Q: What does r2SCAN on HSE06 geometries give for the (V_O–Ti_Hf) defect complex in ferroelectric orthorhombic HfO2 (charge -2, spin 1, on the O site with 4 Hf at a mean 2.18 Å, about C1 symmetry, nucleus: O with 2 Hf at 2.04 Å and 1 Ti at 2.19 Å, 2.19 Å from the atom with the most spin) (remark: the electron may be partly the host's own; in a test radical the isotropic part was over 25% off the all-electron value)?
A: The isotropic ¹⁷O hyperfine coupling a is 0.94 MHz and the axial ¹⁷O hyperfine coupling b (A∥ = a + 2b) is 0.33 MHz.

Q: What does HSE06 hybrid DFT give for Pt on Hf's site in HfZrO4 [Pc] (polar orthorhombic phase, Hf and Zr in alternate (001) planes, charge -1, spin 1/2, about C1 symmetry, nucleus: O with 2 Zr at 2.06 to 2.16 Å and 1 Hf at 2.10 Å, 2.63 Å from the atom with the most spin)?
A: The isotropic ¹⁷O hyperfine coupling a is -25.6 MHz, the axial ¹⁷O hyperfine coupling b (A∥ = a + 2b) is -6.78 MHz, the quadrupole coupling eQVzz/h of ¹⁷O is -1.56 MHz, the field-gradient asymmetry η is 0.83, the net spin on the atom (in its Voronoi cell) is 0.046 electrons and the net s spin on the atom (in its PAW sphere) is 0.003 electrons.

Q: What does HSE06 hybrid DFT give for F on O's site next to F on O's site in theta-Al2O3 [C2/m] (charge +1, spin 1/2, on the O site with 3 Al at a mean 1.83 Å and the O site with 3 Al at a mean 1.79 Å, about C1 symmetry, nucleus: O with 3 Al at 1.76 to 1.88 Å, 3.07 Å from the atom with the most spin) (remark: this charge is never the stable one)?
A: The isotropic ¹⁷O hyperfine coupling a is -32.3 MHz, the axial ¹⁷O hyperfine coupling b (A∥ = a + 2b) is -4.29 MHz, the quadrupole coupling eQVzz/h of ¹⁷O is 3.10 MHz, the field-gradient asymmetry η is 0.23, the net spin on the atom (in its Voronoi cell) is 0.046 electrons and the net s spin on the atom (in its PAW sphere) is 0.004 electrons.

Task: estimate the PBEsol on HSE06 geometries result for N on O's site next to Y on Zr's site in monoclinic ZrO2 [P21/c] (charge -1, spin 1/2, on the O site with 4 Zr at a mean 2.21 Å, about C1 symmetry, nucleus: O with 3 Zr at 2.14 to 2.21 Å and 1 Y at 2.25 Å, 2.75 Å from the atom with the most spin) (remark: this charge is never the stable one).
Answer: isotropic ¹⁷O hyperfine coupling a -5.02 MHz, axial ¹⁷O hyperfine coupling b (A∥ = a + 2b) -5.09 MHz, quadrupole coupling eQVzz/h of ¹⁷O 1.29 MHz and net spin on the atom (in its Voronoi cell) 0.030 electrons